Q: What does HSE06 (relaxed in HSE06) give for a substitutional H on an O site in amorphous indium tungsten oxide (In/W = 14/1) (averaged over sites) (remark: a learned potential made the glass; not checked against measurements; only 6 of 12 sites gave a value; in r2SCAN it would probably ionise first at most sites)?
A: The lowest saddle-point energy relative to the metal-bound H state for a single hop to a hydroxyl, q = +1 is 1.36 eV.

Q: What does DFT-HSE06 give for O_i defect in amorphous Ga-Zn oxide, cation ratio Ga:Zn = 1:1 (mean over 4 sites with 1 Ga + 3 Zn around the defect's anion) (remark: a learned potential made the glass; not checked against measurements; a lower hop is often missed)?
A: The lowest single-hop barrier (charge -2, the spare oxide ion moves on) is 0.70 eV.